[r2SCAN] α-Al2O3 [R-3c], complex of a zirconium-on-aluminum substitution and the hydrogen interstitial, charge -2, C3 symmetry, atom: the defect's H, with 1 Al and 1 Zr as neighbours: Einstein wavenumber ν̃_E in the stiffest direction with the remaining atoms held fixed = 2401 cm^-1, Einstein wavenumber along the intermediate principal axis (all other atoms fixed) = 1106 cm^-1, lowest vibrational wavenumber from the single-atom partial Hessian (all other atoms frozen) = 1105 cm^-1
[r2SCAN] monoclinic HfO2 [P21/c], nitrogen-on-oxygen substitution, charge +4, at a 3-fold site of O, C1 symmetry, atom: the defect's N, with 2 O and 3 Hf as neighbours: Einstein wavenumber ν̃_E in the stiffest direction with the remaining atoms held fixed = 907 cm^-1, Einstein wavenumber along the intermediate principal axis (all other atoms fixed) = 754 cm^-1, lowest vibrational wavenumber from the single-atom partial Hessian (all other atoms frozen) = 314 cm^-1
[PBEsol at r2SCAN's lattice] diamond cubic Si [Fd-3m], Mg on Si's site, charge +1, Td symmetry, atom: the defect's Mg, with 4 Si as neighbours: Einstein frequency along the stiffest axis (all other atoms fixed, 64-site supercell, single k-point) = 248 cm^-1
[r2SCAN] 2H-MoS2, complex of a carbon-on-sulfur substitution and the hydrogen interstitial, 2H polytype, at the measured lattice, charge -1, C3v symmetry, atom: the defect's C, with 1 H and 3 Mo as neighbours: Einstein wavenumber ν̃_E in the stiffest direction with the remaining atoms held fixed = 1048 cm^-1, Einstein wavenumber along the intermediate principal axis (all other atoms fixed) = 574 cm^-1, lowest vibrational wavenumber from the single-atom partial Hessian (all other atoms frozen) = 570 cm^-1
[r2SCAN] InGaZnO4 [P2/m], silicon-on-gallium substitution, Ga and Zn ordered in rows, charge +1, Cs symmetry, atom: the defect's Si, with 4 O as neighbours: Einstein wavenumber ν̃_E in the stiffest direction with the remaining atoms held fixed = 655 cm^-1, Einstein wavenumber along the intermediate principal axis (all other atoms fixed) = 636 cm^-1, lowest vibrational wavenumber from the single-atom partial Hessian (all other atoms frozen) = 530 cm^-1
[r2SCAN] wurtzite GaN [P63mc], interstitial N next to interstitial N, charge +2, Cs symmetry, atom: the other of the defect's two N, with 2 N and 1 Ga as neighbours (remark: the defect has a further local mode, which wasn't calculated): Einstein wavenumber ν̃_E in the stiffest direction with the remaining atoms held fixed = 1156 cm^-1, Einstein wavenumber along the intermediate principal axis (all other atoms fixed) = 997 cm^-1, lowest vibrational wavenumber from the single-atom partial Hessian (all other atoms frozen) = 412 cm^-1
[r2SCAN] 4H-SiC, complex of a boron-on-silicon substitution and a fluorine-on-carbon substitution, 4H polytype, charge 0, Cs symmetry, atom: the defect's F, with 1 Si as neighbours: Einstein wavenumber ν̃_E in the stiffest direction with the remaining atoms held fixed = 590 cm^-1, Einstein wavenumber along the intermediate principal axis (all other atoms fixed) = 284 cm^-1, lowest vibrational wavenumber from the single-atom partial Hessian (all other atoms frozen) = 231 cm^-1
[r2SCAN] zinc-blende GaAs [F-43m], Sn on Ga's site next to interstitial H, charge 0, C3v symmetry, atom: the defect's H, with 1 Sn as neighbours: Einstein wavenumber ν̃_E in the stiffest direction with the remaining atoms held fixed = 1448 cm^-1, Einstein wavenumber along the intermediate principal axis (all other atoms fixed) = 726 cm^-1, lowest vibrational wavenumber from the single-atom partial Hessian (all other atoms frozen) = 725 cm^-1
[PBEsol at r2SCAN's lattice] alpha-quartz SiO2 [P3221], complex of a hafnium-on-silicon substitution and a phosphorus-on-silicon substitution, charge +1, C1 symmetry, atom: the defect's P, with 4 O as neighbours: Einstein wavenumber ν̃_E in the stiffest direction with the remaining atoms held fixed = 772 cm^-1
[RPBE at r2SCAN's lattice] β-Ga2O3, complex of a beryllium-on-gallium substitution and a zinc-on-gallium substitution, charge -1, at a 4-fold site of Ga and a 6-fold site of Ga, C1 symmetry, atom: the defect's Be, with 4 O as neighbours: Einstein wavenumber ν̃_E in the stiffest direction with the remaining atoms held fixed = 667 cm^-1
[HSE06 at r2SCAN's lattice] beta-Si3N4, complex of a hafnium-on-silicon substitution and a phosphorus-on-silicon substitution, charge -3, C1 symmetry, atom: the defect's P, with 2 N as neighbours (remark: further local modes may be missing): Einstein wavenumber ν̃_E in the stiffest direction with the remaining atoms held fixed = 422 cm^-1
[RPBE at r2SCAN's lattice] sinoite (Si2N2O), carbon-on-nitrogen substitution, charge +1, C1 symmetry, atom: the defect's C, with 3 Si as neighbours: Einstein wavenumber ν̃_E in the stiffest direction with the remaining atoms held fixed = 862 cm^-1